DFT results

At the r²SCAN level, Zr2Ag3 (P4/nmm) shows a nearest-neighbour spacing d(Ag–Ag) of 2.86 Å and a dNN(Zr–Ag) of 2.93 Å.